First-principles data

amorphous In-Ga mixed oxide with a molar In-to-Ga ratio of 1:1, Ga atom (bonded to 4 O; 3.99 Å from the defect) at an O vacancy holding one H (charge +1; as H on metal; the missing O was bonded to 3 In and 1 Ga; nearest metals Ga at 1.9 Å, In at 2.3 Å, In at 2.6 Å, In at 2.7 Å and Ga at 3.6 Å) by r²SCAN (remark: not checked against measurements; a learned potential made the glass; without the cell's charged background, about 0.2 eV higher per unit of positive charge; with the core hole its sign may differ) → initial-state gallium 1s core-electron binding energy minus its mean value in the film without defects 0.45 eV, initial-state Ga 1s core-level shift (CLS) from the same atom's binding energy in the pristine structure 0.12 eV